Compound & Space group & System & Functional & Remark & Result \\
\hline
Al3 N4 Y1 & Cm & Fe replacing Y (Fe_Y), ordered phase of the alloy & DFT-HSE06 & less sure for a partly filled d or f shell; the host's gap may be too narrow; this method missed its lab check & donor level (+/0) above E_v 0.67 eV; donor level (+/0) below E_c 3.07 eV; acceptor level (0/-) above E_v 2.91 eV; acceptor level (0/-) below E_c 0.83 eV \\
α-SnO & P4/nmm & Mo on Sn's site & DFT-HSE06 & an unsure finite-size correction; less sure for a partly filled d or f shell; a charge may not be stable; this method missed its lab check & donor level (+/0) above E_v 0.10 eV; donor level (+/0) below E_c 0.24 eV \\
Cl adatom on freestanding monolayer buckled arsenene & - & - & r2SCAN+rVV10 & such values missed their lab check & donor level (+/0) above E_v 0.45 eV; donor level (+/0) below E_c 1.47 eV; (+1/0) charge transition level relative to the vacuum level -5.22 eV; acceptor level (0/-) above E_v 1.00 eV; acceptor level (0/-) below E_c 0.92 eV; (0/-1) charge transition level relative to the vacuum level -4.67 eV \\
diamond cubic Si & - & interstitial vanadium atom, lowest-energy structure taken separately for each charge & DFT-r2SCAN & the spin is unsure & double donor level (2+/+) above E_v 0.21 eV; linear pressure coefficient of ε(+2/+1) − E_VBM -9 meV/GPa; pressure coefficient of E_C − ε(+2/+1) -9 meV/GPa \\
β-Si3N4 & - & interstitial Pt atom (Pt_i) & DD-RSH-CAM & a lower state may be missing; spin-orbit coupling matters here, and is left out; less sure for a partly filled d or f shell; this method missed its lab check & double donor level (2+/+) above E_v 1.51 eV; double donor level (2+/+) below E_c 5.37 eV; donor level (+/0) above E_v 2.63 eV; donor level (+/0) below E_c 4.25 eV; transition level (0/2-) above E_v 5.02 eV; transition level (0/2-) below E_c 1.86 eV \\
C on S's site in free-standing monolayer 1T-HfS2 & - & - & rev-vdW-DF2 & one charge is never the lowest in HSE06 (negative U); such values missed their lab check & double acceptor level (-/2-) above E_v 0.65 eV; double acceptor level (-/2-) below E_c 0.57 eV; (-1/-2) charge transition level relative to the vacuum level -5.87 eV \\
alpha-quartz SiO2 & - & vanadium replacing Si, μ_tot(q = +1) = 0 μB, μ_tot(q = 0) = 1 μB & HISS & this method missed its lab check & donor level (+/0) above E_v 3.07 eV; donor level (+/0) below E_c 5.91 eV \\
Si2ON2 & Cmc21 & C on N's site & DFT-HSE06 & the carriers may be the host's own; a charge may not be stable; the host's gap may be too narrow; not checked against measurements & donor level (+/0) above E_v 0.15 eV; donor level (+/0) below E_c 6.45 eV \\